Q: What does DFT-PBEsol give for Cr2 Mo1 N6 W3 [#146] (remark: doubtful: the cell and its end members may not have kept one structure)?
A: The E_mix (ref. WMoN2 and WCrN2, both R3) is 12.96 meV atom⁻¹.